{"compound": "bare Si(100), with buckled dimers (p(2×2))", "method": "HSE06+D3(BJ)//r²SCAN+rVV10", "remark": "a thin slab's edges, which may be those of its other face", "valence band maximum relative to the vacuum level [eV]": -5.52, "conduction band minimum relative to the vacuum level [eV]": -4.79}